DFT-PBEsol run on CrMoPt6 [P4/mmm, #123], (100) plane strained biaxially by +1% finished: calculated energy band gap = 0.00 eV
DFT (LDA) run on GeIO6Sc [P312, #149], in the ScPbIO6 lattice finished: calculated energy band gap = 1.80 eV
HSE03 run on AgInSTe [I212121, #24] finished: calculated energy band gap = 0.95 eV
hybrid DFT (HSE06) run on Mg7S5Se2 [R-3m, #166], (0001) plane strained biaxially by -2.4% finished: calculated energy band gap = 2.74 eV
PBEsol+DMFT run on Sc3IrRhPb [I4/mmm], I4/mmm order with 100% unlike pairs finished: calculated energy band gap = 0.00 eV
HSEsol run on WMo3Se3Te5 [P3m1] finished: calculated energy band gap = 0.52 eV
hybrid DFT (HSE06) run on cubic calcium fluoride, uniaxial strain ε = -1% along [111] finished: calculated energy band gap = 9.37 eV [lab value: unstrained CaF2 (Fm-3m): band gap 11.92 eV]
hybrid DFT (HSE06) run on ordered CaHf0.5Zr0.5Sb2 [P2/m, #10] finished: calculated energy band gap = 0.00 eV
vdW-DF3-opt1 run on Cs2LiYI6 [Fm-3m] finished: calculated energy band gap = 2.91 eV
hybrid DFT (HSE06) run on Ge3S2Te4 [P3m1, #156], at 3 GPa finished: calculated energy band gap = 0.00 eV
HSEsol run on CoCr6Nb2NiZr2 [P2/m, #10] finished: calculated energy band gap = 0.00 eV
rVV10 run on C3H3N3S3 [P-1, #2] finished: calculated energy band gap = 1.79 eV
DFT-PBEsol run on NiOsPtRh [Pmmm, #47], in the FeRhPtNi lattice finished: calculated energy band gap = 0.00 eV
SCAN run on In2O11Si4 [P-1, #2] finished: calculated energy band gap = 2.78 eV
hybrid DFT (HSE06) run on Al4CoCu2 [C2/m, #12], (001) plane strained biaxially by +2% finished: calculated energy band gap = 0.00 eV
r2SCAN-L run on BiSbSe5Sn2 [Cmc21, #36] finished: calculated energy band gap = 0.21 eV
evGW0@r2SCAN run on GeHf3N8Si2 [Cm, #8], at 10 GPa finished: calculated energy band gap = 1.61 eV
hybrid DFT (HSE06) run on Sb4SiTe7 [P-3m1, #164], (0001) plane strained biaxially by +1.2% finished: calculated energy band gap = 0.44 eV
DD-RSH-CAM run on Ca3Ga2O6 [I4/mmm, #139], uniaxial strain ε = +2% along [100] finished: calculated energy band gap = 4.78 eV
DFT (r2SCAN) run on Ag2S4SiZn [I-4, #82] finished: calculated energy band gap = 2.09 eV [lab value: Ag2S4SiZn (monoclinic, Pc): band gap 3.28 eV (direct)]
DFT-PBEsol run on Li2MoSe4 [Fd-3m] finished: calculated energy band gap = 0.37 eV
hybrid DFT (HSE06) run on ordered Cs1.5Rb1.5Bi [P3m1, #156], (0001) in-plane biaxial strain of +1.6%, no out-of-plane cell relaxation finished: calculated energy band gap = 0.25 eV
DFT (r2SCAN) run on Li2Ba2BiSb [Imma], -2% biaxial strain in the (001) plane finished: calculated energy band gap = 0.44 eV
CAM-B3LYP run on C8H6S2 [P21/c, #14], +3.6% [001]/[010] shear strain finished: calculated energy band gap = 6.17 eV